DFT results

HSE06+D3(BJ) run on Nb₂PtS₄Se₂ (P3m1) finished: mean density of states in a window of roughly ±0.2 eV centred on E_F = 0.381 states/eV per atom, isotropic shear modulus μ (Hill approximation) = 38.47 GPa, Hill-averaged Young's modulus = 94.21 GPa, single-crystal elastic constant C11 = 166.9 GPa, single-crystal elastic constant C12 = 49.29 GPa, single-crystal elastic constant C13 = 22.36 GPa
PET-MAD-S 1.6+D3(BJ) (machine-learned potential) run on In3GaSe3S (Cm), at 4 GPa finished: lowest zone-center optical phonon frequency (negative if imaginary) = 42.82 1/cm